Simulation summary

| Formula | Space group | Functional | Lowest ω_opt(Γ) (< 0 if imaginary) [1/cm] |
|---|---|---|---|
| TaRh₅ | Cmmm | MACE-MPA-0 (machine-learned potential) | 103.7 |